First-principles data

compound & system & functional & remark & result \\
\hline
amorphous oxide with a metal composition of In:Ga:Zn = 5:1:3 & In atom (with a share of the trapped electrons; neighbours O at 2.08, 2.25 and 2.37 Å; nearest metal Zn at 2.81 Å; 2.73 Å from the defect) at interstitial H (charge -1; as a hydroxyl; nearest metals In at 2.3 Å, Zn at 2.5 Å, In at 2.5 Å, In at 2.7 Å and Zn at 3.0 Å) & HSE06 ΔSCF on r2SCAN geometries & not checked against measurements; a learned potential made the glass; metals trap two of the electrons, and in HSE06 such forms are almost never as stable as charge +1; includes a lasting rearrangement of the glass; without the cell's charged background, about 0.2 eV higher per unit of positive charge & ΔE$_B$(In 3d) with respect to the pristine-film In average -0.08 eV \\
Ru-doped 2H-MoS$_2$ (P63/mmc) with 4.17% of Mo sites substituted (7.7×10²⁰ cm⁻³) & bulk layered crystal, periodic array of neutral dopants, at the undoped r2SCAN+rVV10 lattice, site symmetry mm2, no spin-orbit coupling & LAK on r2SCAN+rVV10 geometries & not checked against measurements; another form is close in energy, and other methods may prefer it; the valence band edge is ill-defined & theoretical mean position of the second-lowest impurity band in the band gap with respect to the valence band top 0.91 eV; theoretical minimum energy of the second-lowest defect band within the gap, measured from the valence-band edge 0.76 eV; theoretical top of the second-lowest impurity-state band lying in the gap relative to the valence band maximum 0.99 eV; occupation fraction of the 2nd-lowest gap-state impurity band 0.0 %; Ru-projected weight of the second-lowest impurity band within the bandgap 25 %; Ru neighbor projection of the second-lowest in-gap impurity band 13 % \\
unmodified TiC (100) surface & ordered monolayer of the amine C4H11N (R-NH2 → RNH2*, R = butyl), 3.57 molecules per nm², 1 per cell & BEEF-vdW on rev-vdW-DF2 geometries & not checked against measurements & energy change per molecule on reaction of the gas with the uncoated surface (negative if energy is released) -0.75 eV; work function of the surface without the monolayer 4.65 eV \\
bare Pt(111) surface & O atom (in C5MoO5; bonded to C and Mo) of reacted Mo(CO)6 (split into C5MoO5 (on Pt) and CO (on Pt)), coverage 0.94 per nm² & r2SCAN+rVV10 & other products may be lower & O–C bond length 1.23 angstrom; O–Mo bond length 2.36 angstrom; vertical distance above the highest heavy atom of the adsorbate-free surface 2.5 angstrom \\